Computed values

ordered Ga₀.₈₇₅Al₀.₁₂₅As [F-43m], palladium interstitial, chemically ordered alloy by DD-RSH-CAM (remark: this charge state isn't settled) => distance from the Pd atom to its nearest neighbour, As (charge +2) 2.46 Å, distance from the Pd atom to its nearest neighbour, Ga (charge 0) 2.44 Å
arsenic selenide [C2/m], palladium incorporated on the arsenic sublattice, 4i lattice site, nearest-neighbour shell of 3 Se atoms, mean separation 2.47 Å by DD-RSH-CAM => distance from the Pd atom to its nearest neighbour, As (charge -3) 2.39 Å, displacement of the Pd atom from the lattice site (charge -3) 0.95 Å